Calculated properties

| crystal | symmetry | case | functional | remark | result |
|---|---|---|---|---|---|
| hydroxylated rutile SnO2(110), with 4.7 terminal OH and 4.7 bridging OH per nm² | - | reaction O-Sn(OMe)3* + H2O → O-Sn(OH)(OMe)2* + MeOH (co-reactant's ligand exchange; following O-H* + Sn(OMe)4 → O-Sn(OMe)3* + MeOH; the grafted Sn is bonded to one O and one OH of the surface), 1.29 nm² supercell | rev-vdW-DF2//r2SCAN+rVV10 | not checked against measurements; sensitive to the slab's thickness; the starting surface has a lower form | adsorption energy before reaction (negative if bound) -0.67 eV; reaction energy (from the separated reactants to the separated products) 0.07 eV; reaction energy (from the separated reactants to the separated products, at the best site found) -0.06 eV; reaction energy (from the separated reactants to the adsorbed products, before desorption) -0.45 eV; desorption energy of the gaseous product 0.53 eV |
| gas-phase ligand exchange Ti(CH3)2Cp2 + AlH3 → TiH(CH3)2Cp + AlH2Cp | - | - | transition-state theory with Eckart tunneling on r2SCAN-D4//ωB97X-D3(BJ) | not checked against measurements | log10 of the rate constant in cm³ molecule⁻¹ s⁻¹ (100 °C, high-pressure limit) -19.5; log10 of the rate constant in cm³ molecule⁻¹ s⁻¹ (200 °C, high-pressure limit) -18.3; log10 of the rate constant in cm³ molecule⁻¹ s⁻¹ (300 °C, high-pressure limit) -17.5; log10 of the rate constant in cm³ molecule⁻¹ s⁻¹ (400 °C, high-pressure limit) -16.9 |
| amorphous indium gallium zinc oxide with an atomic ratio of In:Ga:Zn = 1:3:2 | - | Zn atom (bonded to 4 O; 2.41 Å from the defect) at interstitial H (charge -1; as H on metal; nearest metals Ga at 1.6 Å, Zn at 2.3 Å, Zn at 2.4 Å, Ga at 2.7 Å and Zn at 3.1 Å) | HSE06 on r2SCAN geometries | such values missed their lab check; a learned potential made the glass; usually not the lowest form at this charge | quadrupole coupling C_Q of ⁶⁷Zn -22.7 MHz |
| monoclinic Ga<sub>2</sub>O<sub>3</sub> | - | Be substitutional on Ga neighboring a Ca substitutional on Ga, energetically preferred configuration in each charge state | HSE | not checked against measurements | lowest principal value of the elastic dipole (positive if it expands the crystal) (charge 0) 1.5 eV; middle principal value of the elastic dipole (positive if it expands the crystal) (charge 0) 10.9 eV; highest principal value of the elastic dipole (positive if it expands the crystal) (charge 0) 11.5 eV |
| tetragonal W<sub>2</sub>N | I4<sub>1</sub>/amd | K substitutional on W | optB86b-vdW on r2SCAN geometries | not checked against measurements; the host's order may not be its lowest | solution energy (against bulk K and bulk W) 2.76 eV |
| reaction Pt(CH3)2(CO)2* → Pt(CH3)2(CO)* + CO* on Si-terminated PtSi(011) (axes b < a < c) precovered with 2.5 H per nm² | - | surface cell area 1.58 nm² | harmonic transition-state theory on RPBE//rev-vdW-DF2 | it may split as it lands; only an estimate, as no saddle converged; may be too fast, as any rise to the separated fragments isn't counted | log10 of the forward rate constant in s⁻¹ (200 °C) 7.4; log10 of the forward rate constant in s⁻¹ (300 °C) 8.3; log10 of the forward rate constant in s⁻¹ (400 °C) 8.9 |
| water-induced Ge–O bond scission in aqueous Ge(SiH<sub>3</sub>)<sub>3</sub>-OH (a molecular model of SiGe) | - | neat H₂O, 3 added explicit H₂O, associative route other than the lowest-lying one located | ωB97M-V/SMD//B3LYP-D4 | this method missed its lab check | Gibbs energy barrier at 25 °C (largest rise from the reactants or any minimum reached first) 109.6 kJ/mol |
| orthorhombic MoN | Pnma | C trapped at a vacancy of N, C coordinated by 6 Mo, vacancy formation energy included, C from CH<sub>4</sub> releasing H<sub>2</sub>, removed N referenced to elemental N | RPBE on rescaled r2SCAN geometries | not checked against measurements; the defect's cell may have distorted, which slightly raises its energy | solution energy (without zero-point energy) 1.91 eV; solution energy (with zero-point energy from r2SCAN) 1.37 eV |
| aqueous Al(OH)F(H<sub>2</sub>O)-NHAl(OH)<sub>2</sub>(H<sub>2</sub>O) + HF + H<sub>3</sub>O⁺ reaction (Al–N cleavage, AlN cluster model) | - | 3 more waters included explicitly, 1 mol dm⁻³ etchant with its components already associated, metal first takes up the new ligand | LC-ωPBE-D3(BJ)/SMD//B3LYP-D4 | this method missed its lab check; includes the metal's uptake of water; the metal may hold too few waters; forms with a further bridge, which can be much lower, were left out | Gibbs energy of the reactant complex relative to the separated reactants (25 °C) -62.0 kJ/mol; Gibbs energy of the first transition state relative to the separated reactants (Al-F forms, 25 °C) -51.5 kJ/mol; Gibbs energy of the intermediate relative to the separated reactants (with the bond whole and a new group other than water on the metal, 25 °C) -79.0 kJ/mol; Gibbs energy of the second transition state relative to the separated reactants (Al-N breaks, 25 °C) -22.8 kJ/mol; Gibbs energy of the product complex relative to the separated reactants (25 °C) -143.1 kJ/mol |
| amorphous InZnO_x (In/Zn = 2/1) | - | O atom (bonded to 3 In and 1 Zn; to 2 In and 1 Zn without the defect; 2.91 Å from the defect) at an O vacancy holding two H (charge 0; as two H on metals; the missing O was bonded to 4 In; nearest metals In at 1.7 Å, In at 2.4 Å, In at 2.4 Å, In at 2.8 Å and Zn at 3.7 Å) | r²SCAN | not checked against measurements; a learned potential made the glass; includes a lasting rearrangement of the glass; with the core hole its sign may differ | initial-state O 1s binding-energy shift (relative to its element's mean in the defect-free film) 0.06 eV; initial-state O 1s binding-energy shift (relative to the same atom without the defect) 0.24 eV |
| cubic HfN | Fm-3m | under uniaxial tension along [110], all other stress components relaxed | r²SCAN | - | transverse strain (along [001], at 1% tensile strain) -0.1 %; transverse strain (along [001], at 2.5% tensile strain) -0.3 %; transverse strain (along [001], at 5% tensile strain) -0.6 %; transverse strain (along [001], at 7.5% tensile strain) -1.0 %; transverse strain (along [001], at 10% tensile strain) -1.5 %; transverse strain (along [001], at 12.5% tensile strain) -1.9 % |
| amorphous InGaO_x (In/Ga = 3/1) | - | O atom (of a hydroxyl; neighbours In at 2.19 Å (which has 5 O), In at 2.21 Å (6 O); H at 0.972 Å; 0.97 Å from the defect) at interstitial H (charge +1; as a hydroxyl; nearest metals In at 2.4 Å, In at 2.6 Å, Ga at 2.8 Å, In at 2.8 Å and In at 3.0 Å), broadening width 1 eV, energies corrected to reproduce the experimental peak in ZnO | LAK with a full core hole on r2SCAN geometries | not checked against measurements; a learned potential made the glass; includes a lasting rearrangement of the glass | peak cross-section of the O K-edge absorption (1st of 2 peaks) 1.45 Mb; peak cross-section of the O K-edge absorption (2nd of 2 peaks) 0.99 Mb |
| O dangling bond (back-bonded to two Al atoms) with added H near the amorphous Al<sub>2</sub>O<sub>3</sub>/monolayer WSe<sub>2</sub> interface | - | distance from interface 1 into the amorphous Al<sub>2</sub>O<sub>3</sub>: 1.3 Å | HSE06+D3(BJ) | one site in one model; the defect moves or rebonds away from this site; a lower structure may be missing; not checked against measurements | binding energy (positive if bound) relative to interstitial H 4.8 Å into the amorphous Al2O3 (Fermi level at the VBM of monolayer WSe2) 0.68 eV; binding energy (positive if bound) relative to interstitial H 4.8 Å into the amorphous Al2O3 (Fermi level at mid-gap of monolayer WSe2) 0.68 eV; binding energy (positive if bound) relative to interstitial H 4.8 Å into the amorphous Al2O3 (Fermi level at the CBM of monolayer WSe2) 0.30 eV |
| elementary step SiH<sub>3</sub>* → SiH<sub>2</sub>* + H* on the Si-terminated (210) surface of HfSi (cell with b < c < a) | - | - | optB88-vdW//rev-vdW-DF2 | the same calculation in rev-vdW-DF2 missed its lab check | activation barrier from the adsorbed reactant 0.26 eV |
| α-quartz SiO2 | P3221 | Mg on Si's site next to interstitial H, in its lowest form at each charge | HSE | the supercell may bias an open shell's anisotropy; not checked against measurements | change in formation energy at a hydrostatic volume change of -1.5% (charge 0) 86 meV; change in formation energy at a hydrostatic volume change of +1.5% (charge 0) -88 meV; change in formation energy at -2% biaxial strain in the (001) plane (charge 0) 281 meV; change in formation energy at +2% biaxial strain in the (001) plane (charge 0) -323 meV; change in formation energy at -1% strain under uniaxial stress along [100] in the most favourable orientation (charge 0) 11 meV; change in formation energy at +1% strain under uniaxial stress along [100] in the most favourable orientation (charge 0) -109 meV |
| rutile GeO2 | P42/mnm | Ag on Ge's site, net spin 2 μB at charge -1 and 1 μB at charge -2 | HISS | such values missed their lab check | relaxation energy (charge -1, from the geometry of charge -2) 1.03 eV; Huang Rhys factor (charge -1, from the geometry of charge -2) 15; effective phonon energy (charge -1, along the -1/-2 configuration coordinate) 63 meV; relaxation energy (charge -2, from the geometry of charge -1) 1.02 eV; Huang Rhys factor (charge -2, from the geometry of charge -1) 15; effective phonon energy (charge -2, along the -1/-2 configuration coordinate) 60 meV |
| amorphous Si<sub>3</sub>N<sub>4</sub> with surface NH<sub>2</sub> (4.3 nm⁻²) and NH (4.3 nm⁻²) | - | band of the C-H stretch of CH3 bonded to N (the 2nd highest in wavenumber of 3 such; one mode per cell) at the reacting site after the step N-H* + Hf(NMe2)4 → N-Hf(NMe2)3* + HNMe2, cell area 1.2 nm² | GGA-PBEsol | one small patch, and a learned potential made the glass; the product may have lower forms | mean length of the stretching bonds 1.110 Å |
| F out-diffusion at the Cu(100) surface | - | the most weakly bound atom of an adsorbed layer of 5.1 F atoms/nm² (3 per cell), with the others left on the surface, from its most stable site 2.15 to 4.3 Å deep to that on the surface | BEEF-vdW + harmonic transition-state theory on rescaled rev-vdW-DF2 geometries and vibrations | not checked against measurements; metastable, as a structure with another adatom moved lies lower; a lower route may have been missed; a lower minimum on the inner side makes the barrier from there higher; the saddle leads to a state with another adatom moved | log10 of the rate constant in s⁻¹ (200 °C) 10.6; log10 of the rate constant in s⁻¹ (300 °C) 11.0; log10 of the rate constant in s⁻¹ (400 °C) 11.2 |
| 1T-HfS<sub>2</sub> | P-3m1 | Ca substitutional on Hf | DD-RSH-CAM | this charge state isn't settled | distance from the Ca atom to its nearest neighbour, S (charge 0) 2.60 Å; displacement of the Ca atom from the lattice site (charge 0) 0.75 Å; distance from the Ca atom to its nearest neighbour, S (charge -1) 2.71 Å; displacement of the Ca atom from the lattice site (charge -1) 0.02 Å; distance from the Ca atom to its nearest neighbour, S (charge -2) 2.70 Å; displacement of the Ca atom from the lattice site (charge -2) 0.00 Å |
| amorphous indium gallium zinc oxide with an atomic ratio of In:Ga:Zn = 2:3:1 | - | Ga atom (bonded to 4 O at 1.84 to 1.87 Å) (the higher in coupling of 2 such), sample 5, generated by quenching, no defect introduced | HSE06 on r2SCAN geometries | such values missed their lab check; a learned potential made the glass | quadrupole coupling C_Q of ⁷¹Ga -4.8 MHz |
| C replacing O in the TiN(001) / a-Al<sub>2</sub>O<sub>3</sub> / TiN(001) stack with 5.2 O atoms per nm² in excess | - | in amorphous Al<sub>2</sub>O<sub>3</sub>, 8.7 Å from the outermost electrode layer at interface 1, site with 3 Al nearest neighbours, areal density 8.6×10¹³ cm⁻² | r²SCAN | one site in one model; includes another atom's leaving its site; includes a wider rearrangement of the stack; a lone defect's would differ; not checked against measurements | formation energy at the electrode's Fermi level (against graphite and O2 molecules) 8.55 eV |
| B1 MgO | - | Ti substitutional on Mg neighboring a Mg vacancy defect, charge +1, spin 1/2, about Cs symmetry, nucleus: Mg with 6 O at 2.01 to 2.23 Å, 2.23 Å from the atom with the most spin | DD-PBE0 on HSE06 geometries | HSE06, which gave the structure, may spread the hole too far | quadrupole coupling eQVzz/h of ²⁵Mg 6.73 MHz; net spin on the atom (in its Voronoi cell) 0.010 electrons |
| fluorinated α-phase Al<sub>2</sub>O<sub>3</sub>(0001) with 10.2 F per square nanometre | - | ligand transfer F* + AlCl(CH3)2 → CH3* + AlFCl(CH3), which hands CH3 to a top Al atom (originally bonded to 2 O and 2 F; already with 1 CH3 in place of as many F), 1.37 nm² surface cell | HSE06-D3(BJ)//r2SCAN+rVV10 | r2SCAN+rVV10 missed its lab check on barriers; a higher saddle may lie on the way; a lower path may exist; the saddle may be that of another motion; the starting surface has a lower form | activation barrier (from the adsorbed state) 2.13 eV; transition-state energy (relative to the separated reactants) 0.42 eV; reverse barrier (from the adsorbed products) 0.76 eV |
| cubic Pt | Fm-3m | interstitial He at the 1/2⟨110⟩ 60° dislocation, b = 1/2⟨110⟩, ξ ∥ ⟨110⟩, (111) glide plane, defect repeated periodically every 8.3 Å along the line | GGA-PBEsol | the same calculation in r2SCAN missed its lab check in other metals | binding energy to the dislocation (positive if they attract) 2.25 eV |
| amorphous InGaO_x (In/Ga = 2/1) | - | Ga atom (bonded to 4 O; 3.15 Å from the defect) at an O vacancy holding one H (charge -1; as H on metal; the missing O was bonded to 1 In and 2 Ga; nearest metals In at 1.5 Å, Ga at 2.1 Å, Ga at 2.1 Å, In at 3.2 Å and Ga at 3.4 Å) | LAK on r2SCAN geometries | such values missed their lab check; a learned potential made the glass; the structure isn't a minimum in HSE06; it may ionize in a larger cell; metals trap two of the electrons, and in HSE06 such forms are almost never as stable as charge +1 | quadrupole coupling C_Q of ⁷¹Ga 21.4 MHz |
| SiC (polytype 3C, space group F-43m, dopant Tl, Si-site dopant occupancy 6.25%, concentration 3.0×10²¹ cm⁻³) | - | regularly spaced neutral dopants, constrained to the pristine r2SCAN cell, no SO coupling | HSE06 on r2SCAN geometries | not checked against measurements; its carriers are neither clearly free nor bound | shift of the conduction band edge on doping (aligned at the host's cores) 0.310 eV; spectral weight kept by the conduction band edge 89 %; share of the conduction band edge on Tl 6.1 % |
| zinc-blende InP | - | C substitutional on P neighboring a Cd substitutional on In, charge -1, spin 1/2, about C3v symmetry, nucleus: In with 1 C at 2.23 Å and 3 P at 2.59 to 2.61 Å, 2.23 Å from the atom with the most spin, mean of 3 alike | PBEsol on HSE06 geometries | the isotropic part lacks core polarization | isotropic ¹¹⁵In hyperfine coupling a -130 MHz; axial ¹¹⁵In hyperfine coupling b (A∥ = a + 2b) -1.33 MHz |
| OH-terminated m-ZrO<sub>2</sub>(-111) (4.5 bridging OH nm⁻²) | - | O atom (bonded to C, and to Zr of the surface) of intact adsorbed CoCp(CO)2, surface concentration Γ = 0.75 nm⁻² | r2SCAN+rVV10 | - | bond length O-C 1.16 Å; bond length O-Zr (to the surface) 2.68 Å; height above the adsorbate-free surface's top heavy atom 1.4 Å |
| aqueous-phase [Cu(C<sub>6</sub>H<sub>5</sub>O<sub>3</sub>)(H<sub>2</sub>O)] | - | distorted T-shaped, singlet, ligand bound by 1 carbonyl O and 1 phenolic O; ligand, in any protonation state: maltolate | B3LYP-D4/C-PCM with no outer waters | - | bond length from Cu to the ligand's phenolic O 1.921 Å; bond length from Cu to the ligand's carbonyl O 2.282 Å; bond length from Cu to water 1.957 Å |
| water-induced Si–O bond scission in aqueous Si(OH)<sub>2</sub>F-OSiH<sub>3</sub> (a molecular model of SiO<sub>2</sub>) | - | pure water, 2 explicit water molecules added, via the associative pathway | PBE0-D3(BJ)/SMD//B3LYP-D4 | this method missed its lab check; in ωB97M-V/SMD it lies below a neighboring minimum, so is no barrier from that side | Gibbs energy of the second transition state relative to the separated reactants (H transfer, 25 °C) 54.3 kJ/mol; Gibbs energy of the third transition state relative to the separated reactants (H transfer, 25 °C) 52.3 kJ/mol |
| gaseous AsCl2(NHMe) | - | name: dichloro(methylamino)arsine | binary-encounter-Bethe (BEB) theory on Hartree-Fock orbitals with an ωB97M-V threshold | this method missed its lab check | peak total electron-impact ionization cross section 14.6 Å² |
| wurtzite GaN | P6<sub>3</sub>mc | B substitutional on Ga neighboring a Ca substitutional on Ga, total magnetization (μB): 1 for q = 0, 0 for q = -1 | HSE | such values missed their lab check | relaxation energy (charge 0, from the geometry of charge -1) 0.70 eV; Huang Rhys factor (charge 0, from the geometry of charge -1) 19; effective phonon energy (charge 0, along the 0/-1 configuration coordinate) 32 meV; relaxation energy (charge -1, from the geometry of charge 0) 0.76 eV; Huang Rhys factor (charge -1, from the geometry of charge 0) 21; effective phonon energy (charge -1, along the 0/-1 configuration coordinate) 33 meV |